Q: What does PBEsol on HSE06 geometries give for manganese replacing gallium neighboring oxygen replacing nitrogen (Mn<sub>Ga</sub>–O<sub>N</sub>) in wurtzite GaN (+1 charge state, spin-2, near-Cs symmetry)?
A: The spin population summed over all Ga atoms is 0.13 electrons, the spin population summed over all Mn atoms is 3.60 electrons, the spin population summed over all N atoms is 0.18 electrons and the spin population summed over all O atoms is 0.09 electrons.

Task: estimate the r²SCAN on HSE06 geometries result for tin replacing gallium neighboring a missing gallium atom (Sn<sub>Ga</sub>–V<sub>Ga</sub>) in beta-Ga<sub>2</sub>O<sub>3</sub> (charge 0, spin 1, on the Ga site with 4 O at a mean 1.84 Å and the Ga site with 4 O at a mean 1.84 Å, about C2h symmetry).
Answer: spin population summed over all Ga atoms -0.04 electrons, spin population summed over all O atoms 2.04 electrons and spin population summed over all Sn atoms 0.00 electrons

Task: estimate the r²SCAN on HSE06 geometries result for zinc replacing gallium neighboring zinc replacing gallium (Zn<sub>Ga</sub>–Zn<sub>Ga</sub>) in zinc-blende GaP [F-43m] (-1 charge state, S = 1/2, near-C2v symmetry) (remark: probably depends on the cell's size).
Answer: spin population summed over all Ga atoms 0.07 electrons, spin population summed over all P atoms 0.87 electrons and spin population summed over all Zn atoms 0.06 electrons

Q: What does DD-PBE0 on HSE06 geometries give for gallium replacing hafnium neighboring yttrium replacing zirconium (Ga<sub>Hf</sub>–Y<sub>Zr</sub>) in ordered Hf<sub>0.5</sub>Zr<sub>0.5</sub>O<sub>2</sub> [Pc] (polar orthorhombic phase, alternating Hf/Zr (001) layers, charge state -1, S = 1/2, approximately C1 symmetry) (remark: this charge is never the stable one)?
A: The spin population summed over all Ga atoms is -0.01 electrons, the spin population summed over all Hf atoms is -0.01 electrons, the spin population summed over all O atoms is 1.03 electrons, the spin population summed over all Y atoms is 0.00 electrons and the spin population summed over all Zr atoms is -0.01 electrons.